1. layered perovskite K<sub>2</sub>NiF<sub>4</sub>, strained +3% in shear between [100] and [001]: DFT-PBE magnetic moment 0.00 μB/atom
2. Hf1 O4 V1 (R-3m), keeping the HfSnO<sub>4</sub> lattice: DFT-PBEsol magnetic moment 0.17 μB/atom